| Crystal | Symmetry | Case | Functional | Energy relative to the unstrained cell [meV/atom] | Uniaxial stress, positive in tension [GPa] |
|---|---|---|---|---|---|
| alpha-cristobalite germanium(IV) oxide | P4_12_12 | +1% uniaxial strain along [110], other dimensions held | GGA-PBEsol | -0.011 | 0.350 |